DFT results

DFT-r2SCAN predicts that BaSr8Ca2 (space group C2/m) has an occupation n_5p per Ba atom of 6.0 and a centroid of the occupied Ba 5p PDOS (EF = 0) of -14.79 eV.
r2SCAN+rVV10 gives Tl2IrBr2Cl4 (space group C2/m) a net magnetic moment μ of 0.11 Bohr magnetons per atom.
DFT-r2SCAN predicts that V4InAlN2 (space group P-6m2) has a 11 component of the elastic stiffness tensor in Voigt notation of 314 GPa, a 12 component of the elastic stiffness tensor in Voigt notation of 63.3 GPa, a 13 component of the elastic stiffness tensor in Voigt notation of 98.3 GPa, a 33 component of the elastic stiffness tensor in Voigt notation of 299 GPa and a 44 component of the elastic stiffness tensor in Voigt notation of 110 GPa.
DFT-r2SCAN gives Pd2US4 (space group I4_1/a) an occupation n_4d per Pd atom of 8.9, an occupied Pd 4d band center relative to the valence band maximum of -2.75 eV, an occupation n_6d per U atom of 2.2, an occupation n_5f per U atom of 2.9, an occupied U 5f band center relative to the valence band maximum of -0.62 eV and an occupation n_3p per S atom of 4.5.
DFT-r2SCAN predicts that Ca3Cu3Ga8 (space group C2/m) has a Ca 3d projected DOS at the Fermi level (states/eV per Ca atom) of 0.28, a Cu 3d projected DOS at the Fermi level (states/eV per Cu atom) of 0.097, a Ga 4s projected DOS at the Fermi level (states/eV per Ga atom) of 0.050 and a Ga 4p projected DOS at the Fermi level (states/eV per Ga atom) of 0.27.
DFT-HSE06 gives Tl2NdSmSe4 (space group P2/m) (remark: 4f levels left out) a computed band-gap energy of 1.62 eV.
r2SCAN+rVV10 predicts that Cs2ZrBr4Cl2 (space group C2/m) has an occupation n_5p per Cs atom of 6.0, an occupied Cs 5p band center relative to the valence band maximum of -6.43 eV, an occupation n_4d per Zr atom of 2.5, an occupation n_4p per Br atom of 5.5, an occupied Br 4p band center relative to the valence band maximum of -1.23 eV and an occupation n_3p per Cl atom of 5.5.
DFT-HSE06 predicts that Be2V2O7 (space group C2/c) has a computed Eg (direct) of 4.44 eV and a computed Eg^SOC of 4.39 eV.